First-principles data

Compound; Space group; Theory; Result
W3Bi17O34; P1; r2SCAN+U; "valence-band effective DOS at room temperature 5.7e+20 per cm³; splitting between the top valence band and the next same-spin band 1.05 eV; splitting between the highest spin-up and highest spin-down valence states 1.07 eV"
NiRb2Br5; I4mm; r2SCAN+U+rVV10; "valence-band effective DOS at room temperature 2.2e+20 per cm³; splitting between the top valence band and the next same-spin band 0.00 eV; splitting between the highest spin-up and highest spin-down valence states 0.09 eV"
MoCdNa2F8; C2/m; r2SCAN+U; "valence-band effective DOS at room temperature 1.2e+21 per cm³; splitting between the top valence band and the next same-spin band 0.12 eV; splitting between the highest spin-up and highest spin-down valence states 1.34 eV"
Cu2KH3Se2O10; C2/m; r2SCAN; "valence-band effective DOS at room temperature 2.1e+20 per cm³; splitting between the top valence band and the next same-spin band 0.30 eV; splitting between the highest spin-up and highest spin-down valence states 0.49 eV"
NbCeO4; I4_1/a; r2SCAN+U; "valence-band effective DOS at room temperature 6.3e+20 per cm³; splitting between the top valence band and the next same-spin band 0.00 eV; splitting between the highest spin-up and highest spin-down valence states 2.96 eV"
UAc2Cs2S6; C2/m; r2SCAN+rVV10; "valence-band effective DOS at room temperature 5e+20 per cm³; splitting between the top valence band and the next same-spin band 0.08 eV; splitting between the highest spin-up and highest spin-down valence states 1.50 eV"
MnNa4SbO6; P1; r2SCAN+U; "valence-band effective DOS at room temperature 3.6e+20 per cm³; splitting between the top valence band and the next same-spin band 1.23 eV; splitting between the highest spin-up and highest spin-down valence states 1.48 eV"
BiCm3Sn4O14; R-3m; r2SCAN; "valence-band effective DOS at room temperature 1.2e+20 per cm³; splitting between the top valence band and the next same-spin band 0.00 eV; splitting between the highest spin-up and highest spin-down valence states 0.14 eV"
Li2UCl6; P-31m; r2SCAN+U; "valence-band effective DOS at room temperature 3.4e+20 per cm³; splitting between the top valence band and the next same-spin band 0.01 eV; splitting between the highest spin-up and highest spin-down valence states 1.20 eV"
TiInF6; P-1; r2SCAN+U; valence-band effective DOS at room temperature 1.3e+21 per cm³
RbMgRuBr6; P312; r2SCAN+rVV10; "valence-band effective DOS at room temperature 4.4e+20 per cm³; splitting between the top valence band and the next same-spin band 0.02 eV; splitting between the highest spin-up and highest spin-down valence states 0.27 eV"
PuNpO5; C2/c; r2SCAN; "valence-band effective DOS at room temperature 9.7e+19 per cm³; splitting between the top valence band and the next same-spin band 0.04 eV; splitting between the highest spin-up and highest spin-down valence states 1.49 eV"
GaSiSe; R-3m; r2SCAN+rVV10; "valence-band effective DOS at room temperature 1e+19 per cm³; VB1–VB2 splitting 0.52 eV"
Eu2PbI6; R-3m; r2SCAN+rVV10; "valence-band effective DOS at room temperature 1e+21 per cm³; splitting between the top valence band and the next same-spin band 0.00 eV; splitting between the highest spin-up and highest spin-down valence states 2.37 eV"
IrNi2MgO6; R3; r2SCAN+U; "valence-band effective DOS at room temperature 3e+20 per cm³; splitting between the top valence band and the next same-spin band 0.00 eV; splitting between the highest spin-up and highest spin-down valence states 0.22 eV"
Pu2NBr3; C2/m; r2SCAN+rVV10; "valence-band effective DOS at room temperature 2.8e+20 per cm³; splitting between the top valence band and the next same-spin band 0.01 eV; splitting between the highest spin-up and highest spin-down valence states 2.10 eV"
MoKRb2F6; Fm-3m; r2SCAN+U; "valence-band effective DOS at room temperature 3.2e+21 per cm³; splitting between the top valence band and the next same-spin band 0.00 eV"
MoInMg2O6; P1; r2SCAN+U; "valence-band effective DOS at room temperature 7.7e+20 per cm³; splitting between the top valence band and the next same-spin band 1.49 eV; splitting between the highest spin-up and highest spin-down valence states 1.50 eV"
Li2NiMn3O8; P4332; r2SCAN+U; "valence-band effective DOS at room temperature 2.1e+21 per cm³; splitting between the top valence band and the next same-spin band 0.00 eV; splitting between the highest spin-up and highest spin-down valence states 0.50 eV"
AgVS2O8; R-3; r2SCAN+U; "valence-band effective DOS at room temperature 4.7e+20 per cm³; splitting between the top valence band and the next same-spin band 0.12 eV; splitting between the highest spin-up and highest spin-down valence states 0.81 eV"
TlCuAlF6; C2; r2SCAN; "valence-band effective DOS at room temperature 1.3e+21 per cm³; splitting between the top valence band and the next same-spin band 0.69 eV; splitting between the highest spin-up and highest spin-down valence states 0.64 eV"
GaHg2AgSe4; I-42m; HSE06+SOC; valence-band effective DOS at room temperature 2e+19 per cm³
TiMnGeO6; P4_2nm; r2SCAN+U; "valence-band effective DOS at room temperature 3e+19 per cm³; splitting between the top valence band and the next same-spin band 0.36 eV; splitting between the highest spin-up and highest spin-down valence states 0.08 eV"
V2PaLaO8; I-4; r2SCAN; "valence-band effective DOS at room temperature 5e+20 per cm³; splitting between the top valence band and the next same-spin band 0.48 eV; splitting between the highest spin-up and highest spin-down valence states 2.77 eV"
Mo16GdO44; P1; r2SCAN+U; "valence-band effective DOS at room temperature 1.8e+20 per cm³; splitting between the top valence band and the next same-spin band 0.40 eV; splitting between the highest spin-up and highest spin-down valence states 0.56 eV"
VS2O8; P1; r2SCAN+U; "valence-band effective DOS at room temperature 5.7e+20 per cm³; splitting between the top valence band and the next same-spin band 0.05 eV; splitting between the highest spin-up and highest spin-down valence states 0.55 eV"
TiCr2CoO6; R3; r2SCAN+U; "valence-band effective DOS at room temperature 2.3e+21 per cm³; splitting between the top valence band and the next same-spin band 0.00 eV; splitting between the highest spin-up and highest spin-down valence states 0.54 eV"
OsMnSb2O6; P2_1/c; r2SCAN+U; "valence-band effective DOS at room temperature 6.6e+19 per cm³; splitting between the top valence band and the next same-spin band 0.00 eV; splitting between the highest spin-up and highest spin-down valence states 0.41 eV"
NH4VO(PO4)·H2O; P2_1; r2SCAN+U+rVV10; "valence-band effective DOS at room temperature 1.6e+21 per cm³; splitting between the top valence band and the next same-spin band 0.00 eV; splitting between the highest spin-up and highest spin-down valence states 1.42 eV"
PtRbH2Cl8; P-1; r2SCAN+rVV10; "valence-band effective DOS at room temperature 4e+20 per cm³; splitting between the top valence band and the next same-spin band 0.00 eV; splitting between the highest spin-up and highest spin-down valence states 0.01 eV"
AlNiAgF6; P-31c; r2SCAN+U; "valence-band effective DOS at room temperature 1.9e+21 per cm³; splitting between the top valence band and the next same-spin band 0.00 eV; splitting between the highest spin-up and highest spin-down valence states 0.03 eV"
TiNa2CsCl6; P1; r2SCAN+U+rVV10; "valence-band effective DOS at room temperature 5.9e+20 per cm³; splitting between the top valence band and the next same-spin band 1.54 eV; splitting between the highest spin-up and highest spin-down valence states 1.61 eV"